Simulation summary

Crystal & Symmetry & Theory & Remark & Energy of mixing from Ta4Nb2CN5 and Ta4W2CN5 in the Pm structure [meV/atom] \\
\hline
C1 N5 Nb1 Ta4 W1 & #6 & DFT (r2SCAN) & doubtful: it includes the strain energy of another functional's geometry & -41.76 \\